Relaxed structures from a DFT study of Ga on Ge's site at the 90° Shockley partial in Ge (Fd-3m)

They can include metastable forms and reference structures, such as a clean host or a free molecule. Learned potentials proposed many of the starting structures, and made any amorphous part.

The defect in the dipole's cell (GaGe575, charge +1), relaxed in r2SCAN:
576
Lattice="19.6666 -19.7399 -0.006 21.9507 19.7399 -0.0039 0 0 16.0607" pbc="T T T"
Ge 17.179 -13.56 0.046
Ge 24.102 -13.558 0.04
Ge 19.492 -12.74 0.037
Ge 26.372 -12.688 0.029
Ge 12.453 -10.286 0.032
Ge 14.79 -9.451 -0.004
Ge 10.133 -6.042 0.049
Ge 32.071 6.048 0.044
Ge 34.405 6.95 0.045
Ge 27.419 9.458 -0.005
Ge 29.757 10.29 0.029
Ge 15.835 12.704 0.026
Ge 22.716 12.749 0.038
Ge 18.104 13.574 0.039
Ge 25.03 13.567 0.048
Ge 21.935 -16.856 0.102
Ge 17.285 -16.024 0.093
Ge 7.803 -6.946 0.055
Ge 10.122 -3.52 0.072
Ge 33.164 -3.003 0.089
Ge 5.281 -2.869 0.116
Ge 36.928 2.875 0.105
Ge 9.042 3.029 0.118
Ge 32.083 3.528 0.06
Ge 4.541 3.726 0.103
Ge 17.993 16.032 0.091
Ge 24.923 16.031 0.096
Ge 20.271 16.864 0.104
Ge 39.634 -0.411 0.203
Ge 2.587 0.42 0.205
Ge 4.942 -0.408 0.27
Ge 37.284 0.416 0.265
Ge 32.722 -0.622 0.536
Ge 9.489 0.652 0.549
Ge 30.342 -0.645 1.482
Ge 11.864 0.667 1.49
Ge 16.447 -0.414 1.76
Ge 23.394 -0.402 1.824
Ge 18.807 0.411 1.821
Ge 25.75 0.423 1.762
Ge 29.776 -10.222 1.933
Ge 32.086 -7.083 1.925
Ge 25.228 -6.984 1.937
Ge 20.659 -6.164 1.939
Ge 27.528 -6.179 1.911
Ge 20.773 -3.698 1.897
Ge 27.59 -3.738 1.872
Ge 13.73 -3.631 1.898
Ge 29.903 -3.029 1.854
Ge 16.131 -2.865 1.889
Ge 23.104 -2.858 1.885
Ge 19.104 2.866 1.884
Ge 26.077 2.873 1.887
Ge 12.31 3.048 1.862
Ge 28.48 3.639 1.889
Ge 21.435 3.708 1.892
Ge 14.622 3.755 1.873
Ge 14.682 6.196 1.918
Ge 21.55 6.173 1.939
Ge 16.983 6.998 1.938
Ge 23.879 6.997 1.947
Ge 10.123 7.103 1.936
Ge 12.434 10.241 1.939
Ge 15.99 -12.749 2.048
Ge 22.953 -12.733 2.04
Ge 15.966 -10.274 2.008
Ge 22.914 -10.274 1.992
Ge 18.295 -9.457 1.994
Ge 11.288 -9.423 2.041
Ge 25.206 -9.432 1.979
Ge 18.33 -6.989 1.95
Ge 11.304 -6.914 2.044
Ge 34.36 -6.239 2.032
Ge 13.661 -6.116 1.957
Ge 28.546 6.124 1.954
Ge 7.85 6.258 2.048
Ge 30.904 6.923 2.038
Ge 17.004 9.446 1.981
Ge 30.919 9.432 2.04
Ge 23.914 9.465 1.994
Ge 19.296 10.287 1.993
Ge 26.243 10.281 2.007
Ge 19.255 12.748 2.04
Ge 26.218 12.755 2.049
Ge 18.477 -16.849 2.109
Ge 20.772 -16.022 2.102
Ge 13.664 -13.589 2.063
Ge 20.658 -13.562 2.051
Ge 6.592 -6.145 2.067
Ge 34.288 -3.805 2.087
Ge 6.511 -3.67 2.109
Ge 36.516 -2.883 2.108
Ge 8.83 -2.768 2.119
Ge 33.375 2.773 2.108
Ge 5.69 2.896 2.122
Ge 35.695 3.674 2.097
Ge 7.913 3.825 2.113
Ge 21.552 13.571 2.053
Ge 21.438 16.031 2.103
Ge 23.734 16.856 2.113
Ge 1.478 -0.417 2.21
Ge 40.75 0.425 2.201
Ge 36.157 -0.428 2.292
Ge 6.055 0.443 2.301
Ge 8.434 -0.325 2.487
Ge 33.771 0.33 2.482
Ge 12.928 -0.313 3.571
Ge 29.282 0.321 3.571
Ge 26.881 -0.411 3.741
Ge 15.326 0.424 3.743
Ge 19.925 -0.417 3.837
Ge 22.275 0.427 3.837
Ge 28.63 -9.439 3.943
Ge 28.631 -7.019 3.924
Ge 30.947 -6.316 3.923
Ge 24.113 -6.145 3.939
Ge 30.947 -3.914 3.888
Ge 17.28 -3.698 3.904
Ge 24.22 -3.683 3.896
Ge 19.638 -2.875 3.9
Ge 26.538 -2.858 3.871
Ge 12.559 -2.763 3.897
Ge 29.648 2.772 3.891
Ge 15.672 2.871 3.873
Ge 22.569 2.884 3.899
Ge 17.991 3.694 3.894
Ge 24.928 3.708 3.899
Ge 11.26 3.932 3.894
Ge 18.098 6.155 3.941
Ge 11.264 6.335 3.932
Ge 13.58 7.037 3.929
Ge 13.58 9.458 3.949
Ge 26.373 -12.688 4.044
Ge 12.453 -10.284 4.048
Ge 19.458 -10.274 4.007
Ge 26.338 -10.252 3.992
Ge 14.791 -9.451 4.011
Ge 21.769 -9.447 3.994
Ge 14.822 -6.966 3.969
Ge 21.803 -6.983 3.951
Ge 17.174 -6.167 3.952
Ge 25.034 6.176 3.952
Ge 20.407 6.995 3.95
Ge 27.387 6.974 3.966
Ge 20.44 9.459 3.996
Ge 27.418 9.459 4.011
Ge 15.872 10.268 3.992
Ge 22.752 10.283 4.007
Ge 29.755 10.294 4.045
Ge 15.836 12.705 4.041
Ge 21.938 -16.855 4.118
Ge 17.286 -16.024 4.107
Ge 17.179 -13.56 4.062
Ge 24.104 -13.557 4.055
Ge 19.492 -12.74 4.051
Ge 7.802 -6.943 4.07
Ge 10.133 -6.041 4.064
Ge 10.122 -3.519 4.087
Ge 33.169 -3.017 4.117
Ge 5.282 -2.869 4.131
Ge 36.927 2.875 4.12
Ge 9.042 3.029 4.133
Ge 32.089 3.527 4.077
Ge 4.543 3.727 4.119
Ge 32.074 6.049 4.057
Ge 34.406 6.952 4.062
Ge 22.718 12.748 4.054
Ge 18.106 13.571 4.055
Ge 25.03 13.566 4.063
Ge 17.997 16.028 4.112
Ge 24.924 16.03 4.111
Ge 20.273 16.864 4.119
Ge 39.626 -0.411 4.212
Ge 2.595 0.422 4.221
Ge 4.947 -0.409 4.287
Ge 37.269 0.414 4.278
Ge 32.725 -0.639 4.558
Ge 9.488 0.651 4.565
Ge 30.347 -0.651 5.507
Ge 11.864 0.667 5.505
Ge 16.445 -0.414 5.776
Ge 23.402 -0.401 5.836
Ge 18.803 0.412 5.837
Ge 25.764 0.424 5.775
Ge 29.776 -10.222 5.949
Ge 32.087 -7.084 5.943
Ge 27.529 -6.179 5.927
Ge 20.775 -3.697 5.912
Ge 27.589 -3.738 5.888
Ge 13.729 -3.63 5.913
Ge 29.903 -3.033 5.874
Ge 16.129 -2.865 5.905
Ge 23.106 -2.856 5.899
Ge 19.102 2.867 5.9
Ge 26.079 2.874 5.901
Ge 12.31 3.048 5.877
Ge 28.482 3.639 5.908
Ge 21.434 3.708 5.909
Ge 14.622 3.755 5.888
Ge 14.682 6.196 5.933
Ge 15.967 -10.273 6.024
Ge 22.914 -10.273 6.007
Ge 18.295 -9.456 6.009
Ge 25.206 -9.432 5.994
Ge 18.331 -6.988 5.965
Ge 25.228 -6.984 5.952
Ge 20.66 -6.163 5.953
Ge 13.661 -6.116 5.972
Ge 28.547 6.125 5.969
Ge 21.549 6.174 5.955
Ge 16.984 6.996 5.951
Ge 23.878 6.997 5.964
Ge 10.123 7.103 5.952
Ge 17.005 9.443 5.994
Ge 23.914 9.465 6.011
Ge 12.435 10.24 5.954
Ge 19.296 10.286 6.008
Ge 26.243 10.281 6.023
Ge 18.477 -16.849 6.124
Ge 20.771 -16.022 6.115
Ge 13.665 -13.589 6.079
Ge 20.659 -13.561 6.066
Ge 15.99 -12.748 6.063
Ge 22.954 -12.733 6.055
Ge 11.288 -9.422 6.056
Ge 11.304 -6.913 6.059
Ge 34.362 -6.243 6.05
Ge 6.592 -6.145 6.084
Ge 34.294 -3.81 6.116
Ge 6.511 -3.67 6.125
Ge 36.519 -2.883 6.127
Ge 8.83 -2.768 6.135
Ge 33.377 2.773 6.125
Ge 5.691 2.896 6.137
Ge 35.698 3.675 6.114
Ge 7.913 3.826 6.129
Ge 7.85 6.258 6.063
Ge 30.905 6.926 6.051
Ge 30.919 9.434 6.052
Ge 19.256 12.747 6.057
Ge 26.218 12.755 6.066
Ge 21.552 13.571 6.067
Ge 21.438 16.031 6.119
Ge 23.734 16.856 6.127
Ge 1.476 -0.417 6.219
Ge 40.747 0.425 6.21
Ge 36.158 -0.427 6.313
Ge 6.056 0.443 6.318
Ge 8.434 -0.326 6.503
Ge 33.772 0.329 6.497
Ge 12.928 -0.313 7.587
Ge 29.293 0.319 7.601
Ge 19.927 -0.417 7.849
Ge 26.888 -0.41 7.758
Ge 15.325 0.424 7.759
Ge 22.279 0.427 7.849
Ge 28.632 -7.019 7.94
Ge 30.949 -6.314 7.94
Ge 30.951 -3.912 7.909
Ge 17.281 -3.697 7.919
Ge 24.221 -3.682 7.911
Ge 19.639 -2.874 7.914
Ge 26.539 -2.857 7.889
Ge 12.559 -2.763 7.913
Ge 29.654 2.774 7.908
Ge 15.672 2.872 7.888
Ge 22.57 2.884 7.913
Ge 17.99 3.695 7.91
Ge 24.93 3.706 7.915
Ge 11.261 3.932 7.91
Ge 11.263 6.334 7.948
Ge 13.579 7.037 7.945
Ge 19.459 -10.273 8.022
Ge 26.338 -10.252 8.007
Ge 14.791 -9.449 8.026
Ge 21.77 -9.447 8.009
Ge 28.63 -9.439 7.958
Ge 14.823 -6.964 7.984
Ge 21.804 -6.982 7.966
Ge 17.175 -6.166 7.967
Ge 24.114 -6.144 7.954
Ge 18.097 6.158 7.957
Ge 25.035 6.175 7.967
Ge 20.406 6.995 7.966
Ge 27.389 6.972 7.983
Ge 13.58 9.458 7.965
Ge 20.439 9.46 8.012
Ge 27.419 9.457 8.027
Ge 15.874 10.26 8.005
Ge 22.751 10.284 8.023
Ge 21.935 -16.855 8.132
Ge 17.286 -16.022 8.122
Ge 17.18 -13.558 8.077
Ge 24.103 -13.558 8.07
Ge 19.493 -12.739 8.066
Ge 26.372 -12.688 8.059
Ge 12.454 -10.282 8.062
Ge 7.802 -6.945 8.086
Ge 10.133 -6.042 8.08
Ge 10.122 -3.52 8.103
Ge 33.175 -3.014 8.141
Ge 5.281 -2.869 8.147
Ge 36.929 2.876 8.137
Ge 9.042 3.029 8.148
Ge 32.091 3.539 8.091
Ge 4.542 3.726 8.133
Ge 32.074 6.056 8.069
Ge 34.408 6.954 8.077
Ge 29.757 10.291 8.061
Ge 15.839 12.695 8.055
Ge 22.716 12.749 8.07
Ge 18.106 13.571 8.069
Ge 25.029 13.567 8.079
Ge 17.996 16.028 8.133
Ge 24.923 16.031 8.127
Ge 20.272 16.864 8.134
Ge 39.631 -0.41 8.222
Ge 2.588 0.421 8.235
Ge 4.942 -0.409 8.301
Ge 37.281 0.416 8.293
Ge 32.746 -0.632 8.584
Ge 9.488 0.651 8.581
Ge 30.363 -0.652 9.537
Ge 11.864 0.667 9.521
Ge 16.447 -0.414 9.79
Ge 23.403 -0.401 9.849
Ge 25.764 0.421 9.791
Ge 27.529 -6.179 9.943
Ge 20.775 -3.696 9.926
Ge 27.592 -3.738 9.905
Ge 13.729 -3.63 9.928
Ge 29.906 -3.034 9.896
Ge 16.13 -2.865 9.92
Ge 23.107 -2.856 9.915
Ge 18.806 0.412 9.851
Ge 19.103 2.867 9.915
Ge 26.083 2.872 9.916
Ge 12.31 3.048 9.893
Ge 28.487 3.633 9.928
Ge 21.435 3.708 9.924
Ge 14.622 3.755 9.904
Ge 14.682 6.197 9.949
Ge 15.969 -10.269 10.039
Ge 22.914 -10.274 10.022
Ge 29.775 -10.223 9.964
Ge 18.297 -9.454 10.024
Ge 25.206 -9.432 10.009
Ge 32.085 -7.083 9.962
Ge 18.332 -6.986 9.98
Ge 25.228 -6.984 9.968
Ge 20.661 -6.162 9.968
Ge 13.662 -6.116 9.987
Ge 28.55 6.119 9.985
Ge 21.549 6.174 9.97
Ge 16.983 6.998 9.969
Ge 23.879 6.997 9.979
Ge 10.122 7.102 9.967
Ge 17.004 9.447 10.013
Ge 23.914 9.465 10.026
Ge 12.432 10.242 9.97
Ge 19.295 10.288 10.024
Ge 26.243 10.281 10.038
Ge 18.474 -16.849 10.139
Ge 20.77 -16.023 10.131
Ge 13.67 -13.583 10.094
Ge 20.657 -13.562 10.081
Ge 15.993 -12.743 10.078
Ge 22.953 -12.734 10.071
Ge 11.289 -9.424 10.072
Ge 11.304 -6.914 10.075
Ge 34.365 -6.254 10.058
Ge 6.592 -6.145 10.099
Ge 34.288 -3.83 10.137
Ge 6.511 -3.67 10.14
Ge 36.506 -2.878 10.139
Ge 8.83 -2.768 10.15
Ge 33.387 2.77 10.12
Ge 35.696 3.684 10.126
Ge 7.912 3.825 10.144
Ge 7.849 6.257 10.078
Ge 30.908 6.92 10.069
Ge 30.921 9.429 10.069
Ge 19.254 12.749 10.074
Ge 26.218 12.755 10.08
Ge 21.55 13.572 10.083
Ge 21.437 16.033 10.135
Ge 23.733 16.857 10.143
Ge 1.471 -0.417 10.237
Ge 40.74 0.424 10.228
Ge 5.689 2.895 10.152
Ge 36.144 -0.418 10.308
Ge 6.053 0.442 10.332
Ge 8.432 -0.326 10.518
Ge 33.775 0.34 10.533
Ge 12.929 -0.313 11.602
Ge 29.303 0.298 11.643
Ge 26.894 -0.414 11.768
Ge 15.326 0.424 11.774
Ge 30.952 -3.912 11.932
Ge 17.282 -3.697 11.934
Ge 24.222 -3.683 11.926
Ge 19.64 -2.874 11.929
Ge 26.539 -2.859 11.905
Ge 12.559 -2.763 11.928
Ge 19.928 -0.417 11.865
Ge 22.28 0.427 11.863
Ge 29.661 2.758 11.923
Ge 15.673 2.872 11.903
Ge 22.571 2.884 11.928
Ge 17.99 3.695 11.925
Ge 24.931 3.705 11.929
Ge 11.26 3.933 11.925
Ge 19.458 -10.274 12.037
Ge 26.335 -10.255 12.022
Ge 14.792 -9.45 12.042
Ge 21.769 -9.448 12.024
Ge 28.626 -9.442 11.973
Ge 14.823 -6.965 12
Ge 21.803 -6.983 11.981
Ge 28.627 -7.024 11.955
Ge 30.939 -6.311 11.956
Ge 17.175 -6.166 11.982
Ge 24.113 -6.145 11.969
Ge 18.097 6.157 11.972
Ge 25.036 6.174 11.981
Ge 11.263 6.335 11.963
Ge 13.579 7.038 11.96
Ge 20.407 6.995 11.981
Ge 27.389 6.972 11.996
Ge 13.58 9.459 11.98
Ge 20.439 9.46 12.027
Ge 27.419 9.457 12.041
Ge 15.873 10.268 12.025
Ge 22.751 10.284 12.037
Ge 21.934 -16.856 12.148
Ge 17.281 -16.025 12.137
Ge 17.178 -13.56 12.092
Ge 24.101 -13.559 12.085
Ge 19.491 -12.74 12.082
Ge 26.37 -12.69 12.074
Ge 12.454 -10.284 12.078
Ge 7.802 -6.945 12.101
Ge 10.133 -6.042 12.095
Ge 10.122 -3.52 12.118
Ge 33.161 -2.985 12.12
Ge 36.922 2.874 12.148
Ge 32.104 3.517 12.103
Ge 4.541 3.725 12.149
Ge 32.078 6.039 12.086
Ge 34.407 6.952 12.092
Ge 29.757 10.291 12.076
Ge 15.834 12.704 12.076
Ge 22.716 12.75 12.084
Ge 18.102 13.578 12.086
Ge 25.029 13.567 12.094
Ge 17.991 16.037 12.144
Ge 24.923 16.031 12.142
Ge 20.27 16.866 12.15
Ge 5.281 -2.869 12.162
Ge 39.617 -0.409 12.241
Ge 9.041 3.029 12.163
Ge 4.942 -0.409 12.316
Ge 2.587 0.42 12.25
Ge 37.259 0.41 12.304
Ga 32.749 -0.625 12.589
Ge 9.488 0.651 12.595
Ge 11.864 0.667 13.536
Ge 30.402 -0.633 13.589
Ge 16.447 -0.414 13.806
Ge 25.765 0.419 13.801
Ge 20.776 -3.697 13.941
Ge 27.591 -3.745 13.92
Ge 13.73 -3.63 13.943
Ge 29.887 -3.005 13.903
Ge 16.131 -2.865 13.935
Ge 23.107 -2.857 13.929
Ge 23.404 -0.402 13.863
Ge 18.806 0.412 13.866
Ge 19.104 2.867 13.93
Ge 26.084 2.87 13.93
Ge 12.31 3.048 13.907
Ge 28.487 3.636 13.933
Ge 21.435 3.707 13.938
Ge 14.622 3.755 13.919
Ge 22.912 -10.277 14.038
Ge 29.775 -10.221 13.979
Ge 18.296 -9.455 14.039
Ge 25.203 -9.435 14.025
Ge 32.086 -7.081 13.971
Ge 18.332 -6.987 13.995
Ge 25.225 -6.988 13.983
Ge 20.661 -6.162 13.984
Ge 27.522 -6.183 13.957
Ge 13.662 -6.116 14.002
Ge 28.55 6.121 13.998
Ge 14.682 6.197 13.963
Ge 21.55 6.173 13.985
Ge 16.983 6.998 13.984
Ge 23.879 6.997 13.993
Ge 10.122 7.104 13.982
Ge 17.004 9.446 14.028
Ge 23.914 9.465 14.04
Ge 12.434 10.243 13.985
Ge 19.295 10.289 14.038
Ge 20.768 -16.024 14.146
Ge 13.668 -13.588 14.108
Ge 20.656 -13.563 14.096
Ge 15.991 -12.746 14.094
Ge 22.951 -12.736 14.086
Ge 15.968 -10.271 14.054
Ge 11.289 -9.424 14.086
Ge 11.304 -6.914 14.09
Ge 34.36 -6.233 14.082
Ge 6.592 -6.145 14.114
Ge 34.277 -3.8 14.116
Ge 35.697 3.677 14.144
Ge 7.849 6.258 14.094
Ge 30.908 6.919 14.08
Ge 30.921 9.428 14.083
Ge 26.243 10.281 14.053
Ge 19.253 12.75 14.086
Ge 26.218 12.755 14.095
Ge 21.55 13.572 14.098
Ge 21.436 16.033 14.148
Ge 18.473 -16.85 14.154
Ge 6.511 -3.67 14.155
Ge 36.504 -2.87 14.155
Ge 8.83 -2.768 14.165
Ge 40.739 0.424 14.242
Ge 33.385 2.77 14.167
Ge 5.689 2.896 14.167
Ge 7.912 3.825 14.159
Ge 23.732 16.857 14.158
Ge 1.47 -0.416 14.252
Ge 6.053 0.443 14.347
Ge 36.148 -0.411 14.351
Ge 8.433 -0.326 14.533
Ge 33.766 0.336 14.522
Ge 12.929 -0.313 15.617
Ge 29.255 0.312 15.61
Ge 26.868 -0.413 15.796
Ge 15.326 0.424 15.789
Ge 30.941 -3.909 15.924
Ge 17.281 -3.698 15.949
Ge 24.218 -3.684 15.943
Ge 19.64 -2.875 15.945
Ge 26.534 -2.862 15.916
Ge 12.559 -2.763 15.943
Ge 19.929 -0.417 15.88
Ge 22.281 0.426 15.878
Ge 29.643 2.762 15.937
Ge 15.673 2.872 15.918
Ge 22.571 2.884 15.943
Ge 17.99 3.695 15.94
Ge 24.931 3.706 15.942
Ge 11.26 3.933 15.94
Ge 26.338 -10.252 16.037
Ge 21.769 -9.448 16.04
Ge 28.629 -9.439 15.989
Ge 14.823 -6.966 16.015
Ge 21.802 -6.984 15.997
Ge 28.631 -7.019 15.968
Ge 30.946 -6.311 15.968
Ge 17.174 -6.167 15.997
Ge 24.111 -6.146 15.985
Ge 18.097 6.157 15.987
Ge 25.036 6.174 15.996
Ge 11.263 6.335 15.978
Ge 13.58 7.038 15.975
Ge 20.407 6.995 15.996
Ge 27.389 6.973 16.009
Ge 13.58 9.458 15.994
Ge 20.439 9.46 16.041
Ge 15.873 10.267 16.039
Ge 19.458 -10.274 16.052
Ge 22.751 10.284 16.052
